Relaxed structures from a DFT study of a Ge dangling bond (backed by three O) near the interface of GeO2 on Ge(001)

They can include metastable forms and reference structures, such as a clean host or a free molecule. Learned potentials proposed many of the starting structures, and made any amorphous part.

A reaction's end (Ge124H9NO63), relaxed in r2SCAN:
197
Lattice="11.3532 0 0 0 11.3532 0 0.4811 -0.3806 28.5721" pbc="T T T"
O 4.925 4.901 0.147
H 4.354 9.307 0.095
O 5.72 0.57 0.581
O 3.135 2.841 0.837
O 8.56 8.228 0.792
H 11.081 5.427 0.986
Ge 7.146 1.35 1.328
Ge 2.029 7.455 1.298
Ge 9.756 9.471 1.3
Ge 1.95 1.651 1.439
Ge 4.241 4.045 1.54
Ge 3.855 9.189 1.517
Ge 10.14 4.385 1.594
Ge 7.429 7.129 1.677
Ge 8.579 11.183 2.644
Ge 0.177 8.403 2.668
Ge 3.031 11.193 2.73
Ge 0.16 2.753 2.767
Ge 5.885 2.795 2.845
Ge 2.915 5.648 2.777
Ge 5.72 8.368 2.889
Ge 8.714 5.631 3.075
Ge 10.044 1.262 4.094
Ge 4.467 1.267 4.183
Ge 1.528 4.2 4.215
Ge 1.504 9.882 4.167
Ge 7.179 9.867 4.195
Ge 7.237 4.17 4.336
Ge 4.38 6.912 4.301
Ge 10.207 7.067 4.301
Ge 3.001 2.731 5.557
Ge 8.69 2.689 5.619
Ge 2.945 8.426 5.603
Ge 8.666 8.47 5.602
Ge 11.444 11.259 5.605
Ge 5.794 5.545 5.736
Ge 0.181 5.584 5.711
Ge 5.839 11.263 5.678
Ge 1.554 1.332 6.987
Ge 7.26 7.025 7.033
Ge 4.389 9.823 7.037
Ge 7.271 1.31 7.083
Ge 4.38 4.101 7.092
Ge 10.085 4.135 7.054
Ge 1.594 7.003 7.097
Ge 10.056 9.853 7.075
Ge 2.964 -0.092 8.418
Ge 8.655 5.579 8.436
Ge 8.665 -0.097 8.522
Ge 0.169 2.729 8.461
Ge 5.832 2.712 8.49
Ge 2.997 5.562 8.509
Ge 5.83 8.418 8.462
Ge 11.487 8.409 8.473
Ge 4.382 1.292 9.875
Ge 10.119 1.318 9.906
Ge 1.567 4.134 9.918
Ge 7.253 4.172 9.866
Ge 4.442 6.984 9.901
Ge 10.062 6.975 9.886
Ge 1.579 9.832 9.856
Ge 7.229 9.826 9.921
Ge 5.772 -0.117 11.312
Ge 11.535 -0.135 11.301
Ge 3.001 2.707 11.332
Ge 8.699 2.785 11.27
Ge 5.843 5.549 11.319
Ge 11.482 5.56 11.306
Ge 3.013 8.433 11.277
Ge 8.654 8.389 11.327
Ge 7.215 1.384 12.604
Ge 1.606 1.239 12.748
Ge 1.578 7.008 12.653
Ge 10.117 9.805 12.718
Ge 4.417 4.144 12.75
Ge 10.096 4.15 12.771
Ge 7.235 6.961 12.756
Ge 4.382 9.822 12.788
Ge 8.623 -0.044 13.945
Ge 11.545 2.663 14.119
Ge 2.955 5.595 14.086
Ge 5.864 2.723 14.153
Ge 8.683 5.593 14.194
Ge 5.79 8.367 14.172
Ge 11.575 8.378 14.153
Ge 2.979 -0.146 14.288
Ge 7.314 9.849 15.376
Ge 10.052 1.234 15.453
Ge 1.615 4.111 15.49
Ge 4.528 1.245 15.62
Ge 7.267 4.157 15.601
Ge 4.273 7.004 15.608
Ge 10.181 6.957 15.602
Ge 1.549 9.75 15.764
Ge 9.183 8.943 16.631
Ge 3.356 3.016 16.849
Ge 10.912 10.766 16.81
Ge 8.917 2.861 16.868
Ge 11.344 5.231 16.914
Ge 5.641 5.465 16.885
Ge 5.985 11.121 16.931
Ge 2.936 8.317 17.282
O 10.089 4.068 17.369
O 4.518 4.213 17.483
H 6.849 0.616 17.864
O 6.331 6.472 18.193
O 2.602 2.376 18.322
H 0.6 5.543 18.255
O 8.45 8.801 18.252
O 8.437 2.181 18.45
Ge 4.632 9.708 18.394
O 10.87 0.126 18.463
O 2.127 7.224 18.518
O 3.803 11.04 19.236
O 10.652 7.298 19.395
O 1.127 9.485 19.458
O 6.678 3.96 19.59
Ge 0.976 7.771 19.743
Ge 9.24 8.313 19.73
O 5.51 8.799 19.653
Ge 6.339 7.264 19.761
Ge 2.621 3.009 19.941
Ge 8.189 3.102 19.909
Ge 11.233 10.618 19.938
O 3.725 4.349 20.137
O 1.046 3.705 20.198
O 9.565 4.107 20.273
O 7.938 7.45 20.493
O 9.853 9.726 20.584
Ge 5.374 4.492 20.661
Ge 3.933 0.24 20.871
O 5.582 6.197 20.942
O 0.655 0.292 21.077
O 3.05 1.74 21.063
O 5.612 0.648 21.206
Ge 11.004 3.82 21.229
O 7.94 2.093 21.326
O 1.29 7.409 21.427
O 3.487 10.278 21.917
Ge 6.359 1.959 22.071
O 5.544 3.512 22.102
O 10.784 2.446 22.257
O 11.075 5.177 22.284
Ge 11.629 0.963 22.644
O 5.735 8.467 22.558
Ge 0.501 6.629 22.803
Ge 4.438 9.513 23.168
O 10.581 -0.097 23.487
O 1.767 1.19 23.516
H 8.837 2.222 23.457
O 10.503 7.486 23.567
O 7.777 6.471 23.686
O 6.51 1.697 23.771
Ge 6.197 7.249 23.761
H 4.183 3.359 23.931
O 1.763 6.233 23.946
O 4.79 6.187 23.973
O 3.28 3.632 24.137
O 3.255 8.594 24.061
O 5.047 10.791 24.187
N 9.107 2.069 24.421
H 9.984 2.562 24.547
O 8.044 10.669 24.492
Ge 6.549 0.181 24.648
Ge 9.29 6.749 24.629
Ge 3.272 6.91 24.553
Ge 2.183 2.412 24.701
O 0.688 3.291 24.925
Ge 9.655 -0.075 24.999
H 8.426 2.515 25.025
O 10.046 5.253 25.165
O 6.161 8.325 25.155
O 10.301 9.673 25.581
O 2.889 1.573 26.063
Ge 11.239 4.344 26.067
O 8.756 7.545 26.106
O 6.411 0.696 26.317
H 9.916 0.673 26.294
O 3.193 6.769 26.299
O 1.572 10.323 26.355
Ge 7.128 8.028 26.563
Ge 11.469 9.437 26.813
O 10.356 3.104 26.944
O 0.527 7.734 26.852
Ge 2.634 0.156 27.047
O 1.022 5.096 27.158
O 6.35 6.656 27.309
Ge 1.817 6.67 27.405
O 4.163 10.714 27.405
O 6.934 9.485 27.517
Ge 5.901 10.929 27.548
O 8.023 4.344 27.692
Ge 9.275 3.266 28.315
O 10.874 9.869 28.421
O 1.787 0.629 28.506
Ge 6.886 5.45 28.466
O 8.549 1.67 28.554

A reaction's end (Ge124H9NO63), relaxed in r2SCAN:
197
Lattice="11.3532 0 0 0 11.3532 0 0.4811 -0.3806 28.5721" pbc="T T T"
O 5.026 4.833 0.134
H 4.288 9.38 0.062
H 10.677 1.213 0.17
H 9.945 1.288 0.277
O 5.721 0.571 0.506
O 3.172 2.863 0.826
O 8.612 8.231 0.785
H 11.079 5.46 1.009
Ge 7.1 1.391 1.293
Ge 1.994 7.491 1.266
Ge 9.808 9.446 1.35
Ge 1.993 1.668 1.411
Ge 4.269 4.068 1.54
Ge 3.835 9.213 1.494
Ge 10.147 4.408 1.609
Ge 7.441 7.16 1.663
Ge 8.585 11.222 2.586
Ge 0.181 2.765 2.741
Ge 2.916 5.681 2.734
Ge 0.182 8.386 2.731
Ge 3.024 11.203 2.73
Ge 5.864 2.793 2.866
Ge 5.721 8.401 2.854
Ge 8.704 5.647 3.075
Ge 10.055 1.277 4.064
Ge 4.455 1.265 4.196
Ge 1.546 4.213 4.189
Ge 1.51 9.892 4.18
Ge 7.192 9.896 4.156
Ge 7.237 4.174 4.329
Ge 4.384 6.936 4.268
Ge 10.2 7.052 4.33
Ge 2.998 2.744 5.554
Ge 8.7 2.696 5.6
Ge 2.958 8.436 5.596
Ge 8.659 8.489 5.588
Ge 11.437 11.272 5.594
Ge 0.193 5.572 5.709
Ge 5.787 5.558 5.713
Ge 5.85 11.265 5.668
Ge 1.545 1.343 6.978
Ge 10.089 4.132 7.048
Ge 7.252 7.037 7.013
Ge 4.398 9.829 7.03
Ge 7.277 1.322 7.066
Ge 4.379 4.117 7.081
Ge 1.598 7.011 7.083
Ge 10.051 9.867 7.063
Ge 2.964 -0.085 8.399
Ge 8.654 5.588 8.412
Ge 8.662 -0.086 8.512
Ge 0.163 2.731 8.46
Ge 5.836 2.723 8.471
Ge 2.995 5.572 8.5
Ge 5.827 8.42 8.457
Ge 11.485 8.418 8.454
Ge 7.251 4.184 9.85
Ge 1.578 9.839 9.84
Ge 4.381 1.302 9.851
Ge 10.111 1.324 9.905
Ge 1.562 4.142 9.904
Ge 4.439 6.99 9.898
Ge 10.061 6.982 9.864
Ge 7.226 9.834 9.905
Ge 5.76 -0.113 11.292
Ge 11.537 -0.128 11.288
Ge 3.002 2.716 11.307
Ge 8.688 2.796 11.261
Ge 5.838 5.55 11.312
Ge 11.478 5.567 11.288
Ge 3.005 8.437 11.271
Ge 8.649 8.393 11.302
Ge 7.187 1.397 12.584
Ge 1.575 7.003 12.646
Ge 1.616 1.253 12.727
Ge 4.405 4.145 12.743
Ge 7.23 6.971 12.737
Ge 10.114 9.803 12.688
Ge 10.092 4.164 12.757
Ge 4.372 9.831 12.777
Ge 8.612 -0.038 13.89
Ge 11.56 2.683 14.091
Ge 2.95 5.591 14.095
Ge 11.565 8.376 14.13
Ge 5.83 2.717 14.155
Ge 8.673 5.606 14.177
Ge 5.775 8.365 14.156
Ge 2.979 -0.127 14.281
Ge 7.305 9.861 15.323
Ge 10.059 1.234 15.372
Ge 1.614 4.109 15.512
Ge 7.24 4.167 15.564
Ge 4.267 7.005 15.619
Ge 10.175 6.964 15.589
Ge 4.507 1.246 15.663
Ge 1.541 9.758 15.723
Ge 9.16 8.953 16.584
Ge 10.896 10.767 16.739
Ge 8.921 2.866 16.758
Ge 3.324 3.013 16.928
Ge 11.334 5.245 16.916
Ge 5.631 5.452 16.9
Ge 5.997 11.098 16.921
O 10.052 4.091 17.306
Ge 2.916 8.349 17.267
O 4.502 4.217 17.517
H 6.865 0.584 17.856
O 6.355 6.415 18.217
O 8.377 8.828 18.184
O 8.45 2.139 18.311
H 0.547 5.542 18.282
O 10.894 0.156 18.366
O 2.537 2.44 18.415
Ge 4.651 9.677 18.384
O 2.062 7.314 18.514
O 3.877 11.041 19.228
O 10.628 7.435 19.318
O 6.758 3.897 19.577
O 1.14 9.601 19.609
Ge 9.192 8.407 19.669
O 5.447 8.71 19.656
Ge 8.27 3.011 19.804
Ge 6.345 7.213 19.782
Ge 0.935 7.875 19.755
Ge 11.186 10.735 19.9
Ge 2.653 2.972 20.073
O 9.668 3.967 20.197
O 3.833 4.253 20.229
O 1.143 3.704 20.516
O 7.944 7.505 20.474
O 9.769 9.851 20.48
Ge 5.494 4.389 20.708
Ge 3.994 0.177 20.886
O 0.438 0.601 20.954
O 5.698 6.101 20.993
O 3.102 1.655 21.131
O 8.05 1.876 21.113
O 5.674 0.513 21.268
Ge 10.97 3.763 21.352
O 1.223 7.411 21.415
O 3.468 10.211 21.89
Ge 6.565 1.808 22.017
O 5.735 3.359 22.115
O 10.903 5.237 22.256
O 10.64 2.489 22.492
O 5.704 8.419 22.533
Ge 11.436 0.933 22.652
Ge 0.442 6.622 22.786
O 10.551 10.851 23.122
Ge 4.418 9.471 23.153
H 4.112 3.13 23.545
O 1.54 1.059 23.598
O 10.483 7.498 23.618
O 6.963 1.491 23.671
O 7.734 6.413 23.66
Ge 6.157 7.193 23.728
O 3.236 3.456 23.784
O 4.747 6.137 23.924
O 1.738 6.206 23.883
O 3.254 8.572 24.092
O 5.061 10.807 24.09
O 8.009 10.283 24.275
Ge 6.648 0.004 24.537
Ge 3.24 6.866 24.519
H 9.067 1.918 24.562
Ge 2.141 2.376 24.59
Ge 9.246 6.682 24.595
Ge 9.63 10.929 24.62
O 0.822 3.454 24.912
N 9.737 1.311 25.016
O 9.973 5.188 25.14
O 6.102 8.27 25.13
O 10.213 9.941 25.923
O 2.948 1.622 25.957
H 9.86 1.584 25.981
Ge 11.21 4.332 26.037
O 8.751 7.586 26.024
O 6.602 0.542 26.2
O 3.173 6.636 26.258
O 1.611 10.418 26.27
Ge 7.112 7.993 26.515
O 0.626 7.808 26.59
Ge 11.6 9.489 26.846
Ge 2.729 0.213 26.953
O 10.411 3.094 26.994
O 0.857 5.184 27.199
O 4.24 10.724 27.245
O 6.34 6.626 27.268
Ge 1.776 6.689 27.344
O 6.937 9.413 27.519
Ge 5.972 10.896 27.475
O 8.145 4.492 27.653
Ge 9.283 3.33 28.321
O 1.92 0.634 28.445
O 8.392 1.811 28.507
Ge 6.921 5.474 28.451
O 11.23 9.669 28.548

A reaction's end (Ge124H9NO63), relaxed in r2SCAN:
197
Lattice="11.3532 0 0 0 11.3532 0 0.4811 -0.3806 28.5721" pbc="T T T"
O 4.926 4.902 0.145
H 4.355 9.308 0.093
O 5.721 0.571 0.58
O 3.136 2.843 0.835
O 8.562 8.229 0.789
H 11.083 5.428 0.984
Ge 7.148 1.351 1.326
Ge 2.03 7.456 1.296
Ge 9.758 9.472 1.298
Ge 1.952 1.652 1.437
Ge 4.243 4.047 1.538
Ge 3.856 9.19 1.515
Ge 10.142 4.386 1.591
Ge 7.43 7.13 1.675
Ge 8.581 11.184 2.642
Ge 0.179 8.404 2.666
Ge 3.032 11.194 2.727
Ge 0.162 2.754 2.764
Ge 5.887 2.797 2.843
Ge 2.917 5.649 2.774
Ge 5.721 8.369 2.886
Ge 8.715 5.632 3.073
Ge 10.045 1.264 4.092
Ge 4.469 1.268 4.18
Ge 1.529 4.201 4.213
Ge 1.506 9.883 4.165
Ge 7.181 9.868 4.193
Ge 7.238 4.171 4.334
Ge 4.381 6.913 4.298
Ge 10.209 7.068 4.299
Ge 3.003 2.732 5.555
Ge 8.691 2.69 5.616
Ge 2.946 8.427 5.601
Ge 8.667 8.471 5.6
Ge 11.446 11.26 5.602
Ge 5.796 5.547 5.734
Ge 0.182 5.585 5.709
Ge 5.84 11.264 5.676
Ge 1.555 1.333 6.985
Ge 7.261 7.027 7.03
Ge 4.39 9.825 7.035
Ge 7.272 1.312 7.081
Ge 4.381 4.103 7.09
Ge 10.087 4.136 7.052
Ge 1.596 7.004 7.095
Ge 10.058 9.854 7.073
Ge 2.966 -0.091 8.416
Ge 8.657 5.58 8.434
Ge 8.666 -0.096 8.52
Ge 0.17 2.731 8.459
Ge 5.834 2.713 8.488
Ge 2.998 5.563 8.507
Ge 5.831 8.419 8.46
Ge 11.488 8.41 8.471
Ge 4.383 1.294 9.873
Ge 10.12 1.319 9.904
Ge 1.568 4.136 9.916
Ge 7.254 4.173 9.864
Ge 4.444 6.985 9.899
Ge 10.064 6.977 9.884
Ge 1.58 9.833 9.854
Ge 7.231 9.827 9.919
Ge 5.773 -0.116 11.31
Ge 11.536 -0.134 11.299
Ge 3.002 2.708 11.329
Ge 8.7 2.786 11.267
Ge 5.844 5.551 11.317
Ge 11.484 5.561 11.304
Ge 3.015 8.434 11.275
Ge 8.655 8.391 11.325
Ge 7.216 1.385 12.602
Ge 1.607 1.241 12.746
Ge 4.418 4.145 12.748
Ge 1.579 7.01 12.651
Ge 10.118 9.807 12.716
Ge 10.097 4.152 12.769
Ge 7.236 6.962 12.754
Ge 4.383 9.823 12.786
Ge 8.625 -0.042 13.944
Ge 11.546 2.664 14.117
Ge 2.956 5.596 14.084
Ge 5.865 2.724 14.151
Ge 8.684 5.594 14.192
Ge 5.791 8.368 14.17
Ge 11.577 8.38 14.151
Ge 2.98 -0.145 14.286
Ge 7.315 9.85 15.373
Ge 10.053 1.235 15.451
Ge 1.615 4.112 15.488
Ge 4.53 1.246 15.617
Ge 7.268 4.158 15.599
Ge 4.275 7.006 15.606
Ge 10.182 6.958 15.6
Ge 1.55 9.752 15.762
Ge 9.184 8.944 16.629
Ge 3.357 3.017 16.847
Ge 10.913 10.767 16.808
Ge 8.918 2.863 16.866
Ge 11.345 5.232 16.912
Ge 5.642 5.466 16.883
Ge 5.987 11.122 16.929
Ge 2.938 8.318 17.28
O 10.088 4.073 17.368
O 4.519 4.215 17.481
H 6.851 0.618 17.862
O 6.331 6.473 18.191
O 8.451 8.801 18.25
O 2.604 2.377 18.32
H 0.602 5.542 18.252
O 8.438 2.183 18.448
Ge 4.633 9.71 18.392
O 10.871 0.126 18.461
O 2.129 7.224 18.516
O 3.805 11.04 19.235
O 10.654 7.297 19.392
O 1.128 9.485 19.455
O 6.679 3.962 19.588
Ge 0.977 7.771 19.74
Ge 9.241 8.312 19.728
O 5.513 8.801 19.65
Ge 6.341 7.265 19.758
Ge 2.622 3.01 19.939
Ge 8.19 3.104 19.908
Ge 11.235 10.617 19.935
O 3.725 4.35 20.135
O 1.046 3.706 20.194
O 9.566 4.108 20.272
O 7.94 7.449 20.49
O 9.855 9.724 20.582
Ge 5.375 4.494 20.659
Ge 3.933 0.242 20.87
O 5.582 6.199 20.94
O 0.656 0.291 21.075
O 3.05 1.741 21.061
O 5.612 0.651 21.205
Ge 11.005 3.821 21.226
O 7.94 2.095 21.325
O 1.292 7.409 21.424
O 3.488 10.28 21.916
Ge 6.359 1.962 22.07
O 5.544 3.515 22.101
O 10.786 2.445 22.253
O 11.078 5.176 22.283
Ge 11.63 0.962 22.641
O 5.736 8.469 22.556
Ge 0.503 6.63 22.801
Ge 4.439 9.515 23.167
O 10.581 -0.097 23.483
O 1.767 1.19 23.515
H 8.837 2.224 23.455
O 10.504 7.487 23.564
O 7.777 6.472 23.683
O 6.512 1.7 23.77
Ge 6.198 7.251 23.759
H 4.185 3.36 23.932
O 1.765 6.235 23.944
O 4.791 6.189 23.971
O 3.281 3.632 24.134
O 3.257 8.596 24.06
O 5.049 10.793 24.186
N 9.109 2.07 24.418
H 9.986 2.564 24.543
O 8.045 10.671 24.491
Ge 6.55 0.183 24.647
Ge 9.291 6.75 24.626
Ge 3.274 6.912 24.552
Ge 2.184 2.413 24.698
O 0.689 3.293 24.922
Ge 9.658 -0.073 24.996
H 8.429 2.517 25.023
O 10.047 5.254 25.162
O 6.163 8.326 25.152
O 10.303 9.674 25.579
O 2.89 1.575 26.061
Ge 11.24 4.345 26.064
O 8.758 7.547 26.103
O 6.412 0.698 26.316
H 9.92 0.676 26.291
O 3.194 6.77 26.297
O 1.574 10.325 26.353
Ge 7.13 8.029 26.561
O 0.529 7.735 26.85
Ge 11.471 9.438 26.81
O 10.358 3.104 26.942
Ge 2.635 0.158 27.045
O 1.023 5.097 27.156
O 6.353 6.657 27.306
Ge 1.818 6.671 27.403
O 4.165 10.716 27.403
O 6.935 9.486 27.515
Ge 5.903 10.93 27.547
O 8.024 4.344 27.689
Ge 9.276 3.266 28.313
O 10.875 9.87 28.419
O 1.789 0.63 28.504
Ge 6.888 5.451 28.464
O 8.55 1.67 28.552

A reaction's end (Ge124H9NO63), relaxed in r2SCAN:
197
Lattice="11.3532 0 0 0 11.3532 0 0.4811 -0.3806 28.5721" pbc="T T T"
O 8.063 2.189 0.045
H 4.285 9.346 0.081
O 5.032 4.821 0.161
O 5.78 0.569 0.534
O 3.161 2.86 0.849
O 8.611 8.275 0.782
H 11.139 5.502 1.064
Ge 7.151 1.387 1.333
Ge 2.022 7.476 1.297
Ge 9.819 9.481 1.349
Ge 1.94 1.693 1.413
Ge 3.835 9.217 1.516
Ge 4.274 4.051 1.561
Ge 10.18 4.453 1.627
Ge 7.446 7.185 1.647
Ge 8.603 11.22 2.631
Ge 0.189 8.391 2.722
Ge 3.002 11.217 2.713
Ge 0.172 2.788 2.774
Ge 2.935 5.672 2.763
Ge 5.878 2.786 2.878
Ge 5.727 8.41 2.865
Ge 8.701 5.671 3.073
Ge 10.057 1.289 4.094
Ge 4.445 1.267 4.191
Ge 1.551 4.224 4.215
Ge 1.51 9.899 4.18
Ge 7.193 9.896 4.179
Ge 7.241 4.187 4.332
Ge 4.397 6.942 4.284
Ge 10.197 7.071 4.333
Ge 3.002 2.747 5.567
Ge 8.697 2.711 5.615
Ge 2.959 8.444 5.6
Ge 8.662 8.496 5.608
Ge 11.444 11.277 5.608
Ge 0.188 5.588 5.718
Ge 5.796 5.565 5.728
Ge 5.84 11.272 5.673
Ge 1.55 1.347 6.992
Ge 7.257 7.042 7.031
Ge 4.397 9.833 7.041
Ge 7.27 1.331 7.072
Ge 4.382 4.123 7.091
Ge 10.09 4.144 7.06
Ge 1.598 7.022 7.092
Ge 10.053 9.876 7.077
Ge 2.965 -0.081 8.414
Ge 8.656 5.593 8.43
Ge 8.658 -0.077 8.519
Ge 0.164 2.737 8.469
Ge 5.835 2.729 8.484
Ge 2.995 5.579 8.507
Ge 5.827 8.425 8.467
Ge 11.486 8.426 8.467
Ge 4.381 1.307 9.864
Ge 10.109 1.331 9.913
Ge 1.563 4.147 9.912
Ge 7.251 4.189 9.863
Ge 4.438 6.995 9.908
Ge 10.063 6.988 9.877
Ge 1.578 9.845 9.854
Ge 7.225 9.841 9.915
Ge 5.759 -0.109 11.303
Ge 11.534 -0.122 11.298
Ge 3.002 2.721 11.319
Ge 8.687 2.801 11.273
Ge 5.835 5.554 11.322
Ge 11.479 5.571 11.298
Ge 3.004 8.441 11.281
Ge 8.648 8.398 11.312
Ge 7.184 1.402 12.596
Ge 1.614 1.257 12.738
Ge 1.575 7.004 12.656
Ge 7.228 6.975 12.747
Ge 10.112 9.809 12.698
Ge 4.404 4.15 12.755
Ge 10.091 4.168 12.766
Ge 4.372 9.835 12.788
Ge 8.608 -0.034 13.899
Ge 11.558 2.688 14.1
Ge 2.95 5.595 14.107
Ge 11.563 8.377 14.136
Ge 5.827 2.72 14.169
Ge 8.67 5.607 14.187
Ge 5.772 8.368 14.167
Ge 2.978 -0.124 14.291
Ge 7.301 9.865 15.333
Ge 10.055 1.239 15.378
Ge 1.612 4.112 15.522
Ge 7.24 4.169 15.579
Ge 4.267 7.007 15.632
Ge 10.173 6.964 15.596
Ge 4.502 1.25 15.678
Ge 1.542 9.754 15.728
Ge 9.157 8.953 16.588
Ge 10.894 10.764 16.729
Ge 8.92 2.867 16.775
Ge 3.319 3.018 16.944
Ge 11.332 5.247 16.925
Ge 5.63 5.454 16.916
Ge 5.995 11.101 16.932
O 10.052 4.093 17.32
Ge 2.913 8.347 17.281
O 4.5 4.22 17.531
H 6.862 0.586 17.868
O 6.349 6.414 18.238
O 8.381 8.832 18.192
O 8.453 2.142 18.33
H 0.547 5.546 18.29
O 10.893 0.153 18.356
O 2.523 2.46 18.432
Ge 4.645 9.683 18.394
O 2.066 7.307 18.532
O 3.871 11.049 19.235
O 10.627 7.431 19.331
O 6.756 3.9 19.592
O 1.143 9.594 19.614
Ge 9.193 8.408 19.677
O 5.442 8.715 19.664
Ge 8.268 3.015 19.822
Ge 6.342 7.22 19.798
Ge 0.935 7.867 19.769
Ge 11.188 10.728 19.884
Ge 2.652 2.985 20.092
O 9.669 3.973 20.211
O 3.834 4.265 20.246
O 7.943 7.514 20.486
O 9.778 9.852 20.485
O 1.144 3.712 20.554
Ge 5.496 4.391 20.727
Ge 4 0.189 20.891
O 0.453 0.605 20.924
O 5.712 6.103 21.017
O 3.099 1.662 21.143
O 8.057 1.89 21.139
O 5.682 0.534 21.252
Ge 10.963 3.778 21.375
O 1.212 7.408 21.434
O 3.481 10.228 21.902
Ge 6.568 1.81 22.039
O 5.734 3.362 22.134
O 10.889 5.242 22.29
O 10.643 2.493 22.512
O 5.702 8.413 22.509
Ge 11.455 0.942 22.608
Ge 0.422 6.635 22.81
O 10.475 10.952 23.115
Ge 4.438 9.477 23.157
O 1.523 1.051 23.608
H 4.09 3.173 23.561
O 10.453 7.514 23.619
O 6.96 1.493 23.689
O 7.726 6.398 23.658
Ge 6.137 7.16 23.684
O 3.196 3.476 23.766
O 4.712 6.118 23.874
O 1.705 6.229 23.927
O 3.248 8.576 24.064
O 5.086 10.798 24.103
O 8.005 10.274 24.341
Ge 3.237 6.879 24.512
Ge 6.662 0.023 24.582
H 9.302 1.955 24.618
Ge 2.124 2.384 24.585
Ge 9.223 6.706 24.612
Ge 9.63 10.928 24.66
O 0.757 3.411 24.894
O 6.032 8.22 25.096
O 9.992 5.24 25.191
N 9.438 1.222 25.3
O 10.326 9.792 25.766
O 2.938 1.646 25.952
Ge 11.241 4.363 26.047
O 8.679 7.601 26.031
H 10.006 1.551 26.067
O 6.5 0.558 26.235
O 3.206 6.682 26.257
O 1.625 10.439 26.305
Ge 7.018 7.96 26.492
O 0.641 7.807 26.722
Ge 11.619 9.5 26.87
Ge 2.675 0.285 27.006
O 10.462 3.121 27.016
O 0.949 5.167 27.184
O 6.304 6.562 27.24
Ge 1.838 6.686 27.378
O 4.165 10.821 27.428
O 6.756 9.352 27.512
Ge 5.915 10.908 27.519
H 8.916 -0.137 27.717
O 8.144 4.462 27.674
H 8.759 10.491 27.706
Ge 9.335 3.358 28.345
O 1.785 0.775 28.433
Ge 6.922 5.462 28.452
O 11.167 9.803 28.538
